DFT results

crystal; symmetry; system; functional; remark; specific surface energy [J/m²]
(110) Al2SiTe surface; I-42d, No. 122; 18.9 Å thick; r²SCAN+SOC; doubtful: it includes the strain energy of another functional's geometry; 0.74
(010) Ru5Rh surface; Cm, No. 8; 4.0 Å thick; r2SCAN; -; 3.24
(010) Sr2Ir2CuSi3 surface; Amm2, No. 38; 4.2 Å thick; PET-OMat-S (machine-learned potential); -; 1.11
V5Si3; I4/mcm; (101) surface, 6.3 Å film; PET-OMAD-S (machine-learned potential); -; 2.54
(100) Ag3BrI2 surface; Imm2, No. 44; 11.3 Å thick; PBEsol; -; 0.10
(001) NiAu surface; P4/nmm, No. 129; 20.8 Å thick; LDA; -; 1.33
(100) CdSnZn2Te4 surface; C2/m, No. 12; 13.7 Å thick; HSE06; doubtful: it includes the strain energy of another functional's geometry; 0.17
(010) Na2Cu2ZrS4 surface; C2/m, No. 12; 5.5 Å thick; HSE06; -; 0.64
MoNiCu; P-6m2; (11-20) surface, 4.1 Å film; HSE06; doubtful: it includes the strain energy of another functional's geometry; 2.28
(10-10) La3CrAl3Ge2 surface; P-62m, No. 189; 12.4 Å thick; HSE06; doubtful: it includes the strain energy of another functional's geometry; 1.06
(100) SrZnBiSb surface; I4/mmm, No. 139; 4.5 Å thick; r²SCAN+SOC; doubtful: it includes the strain energy of another functional's geometry; 0.46
(100) Mn2Ga5 surface; P4/mbm, No. 127; 4.3 Å thick; BEEF-vdW; doubtful: it includes the strain energy of another functional's geometry; 1.12
(110) CaLaYAg surface; P4mm, No. 99; 10.2 Å thick; HSE06; doubtful: it includes the strain energy of another functional's geometry; 0.68
(111) Li2PtH6 surface; Fm-3m, No. 225; 7.6 Å thick; WC; doubtful: it includes the strain energy of another functional's geometry; 0.22
HgZn3S3Te; P3m1; (11-20) surface, 4.0 Å film; HSE06; -; 0.16
RuIrNi2Al4; R-3m; (11-20) surface, 6.2 Å film; HSE06; doubtful: it includes the strain energy of another functional's geometry; 1.86